Calculated properties

Q: What does HSE06 ΔSCF on r2SCAN geometries give for a selenium monovacancy (V_Se) in zinc selenide (ZnSe) (charge +2, atom: Se with 4 Zn at 2.37 to 2.49 Å, 4.0 Å from the defect) (remark: such values missed their lab check, which had only other elements)?
A: The Se 3d core-level shift relative to the perfect crystal is 0.78 eV.